DFT results

WC gives CaMnRuSi2 (I-4m2) a DOS within ~0.4 eV of EF of 0.519 states/eV per atom, a spin polarization P close to the Fermi level of -8.78 % and a largest atomic spin magnetic moment of 2.561 Bohr magnetons.
r²SCAN+SOC predicts that a Si-on-Ga substitution (9-fold site) in Nb5Ga4 (P63/mcm, No. 193) (on 1 of 16 sublattice sites) has a DOS within ~0.4 eV of EF of 0.436 states/eV per atom.
TM predicts that a neutral missing Y atom in YSc2ZrSb2 (I4mm, No. 107) (calculated in a cell of 30 atoms) has a DOS within ~0.4 eV of EF of 1.082 states/eV per atom.
DFT (PBEsol) predicts that In3CuAl3Ge2 (P-62m, No. 189) has a DOS within ~0.4 eV of EF of 0.382 states/eV per atom.
LDA+U gives La2Cu2O5 (Pbam, No. 55) a DOS within ~0.4 eV of EF of 0.248 states/eV per atom.
r²SCAN+rVV10 gives a Nb-on-Mo substitution (site 1 of 3) in ordered W0.125Mo0.875 (R-3m, No. 166) (on 1 of 28 sublattice sites) a DOS within ~0.4 eV of EF of 0.568 states/eV per atom.
r²SCAN+rVV10 gives a C-on-N substitution (site 3 of 3) in Hf3ZrN3 (R3m, No. 160) (on 1 of 12 sublattice sites) a DOS within ~0.4 eV of EF of 0.420 states/eV per atom.
DFT (r2SCAN) gives Ba2Pt3ZnSi4 (C222, No. 21) a DOS within ~0.4 eV of EF of 0.445 states/eV per atom.
DFT (PBEsol) gives SrHf3N4 (P63/mmc, No. 194) a DOS within ~0.4 eV of EF of 0.243 states/eV per atom.
hybrid DFT (HSE06) gives Ag2SbF8 (C2/m, No. 12) a DOS within ~0.4 eV of EF of 0.171 states/eV per atom.
DFT-LDA gives a neutral Al-on-Zr antisite in ZrGaAl (Pnma) (24-atom cell) a DOS within ~0.4 eV of EF of 0.391 states/eV per atom.
SOGGA gives ordered Ba0.5Sr0.5SbH (P1, No. 1) a DOS within ~0.4 eV of EF of 0.112 states/eV per atom.
revTPSS predicts that HfZrAl (P63/mmc, No. 194) has a DOS within ~0.4 eV of EF of 0.879 states/eV per atom and an enthalpy of mixing ΔH_mix from the P63/mmc end members Zr2Al and Hf2Al of 11.31 meV/atom.
DFT (r2SCAN) gives a Pd-on-Pt substitution in CoPtCu2 (P4mm, No. 99) (on 1 of 8 sublattice sites) a DOS within ~0.4 eV of EF of 0.598 states/eV per atom, a spin polarization P close to the Fermi level of -43.03 %, a total spin moment per cell of 16.51 Bohr magnetons and a largest atomic spin magnetic moment of 2.045 Bohr magnetons.
SCAN+rVV10 gives a neutral Sr interstitial in Sr11Ca (P4/mmm) (24-atom cell) a DOS within ~0.4 eV of EF of 1.235 states/eV per atom.
DFT (r2SCAN) gives a neutral missing Co atom (site 1 of 2) in IrCo6Ni (P-6m2, No. 187) (calculated in a cell of 24 atoms) a DOS within ~0.4 eV of EF of 0.825 states/eV per atom, a spin polarization P close to the Fermi level of -59.60 %, a total spin moment per cell of 35.88 Bohr magnetons and a largest atomic spin magnetic moment of 2.022 Bohr magnetons.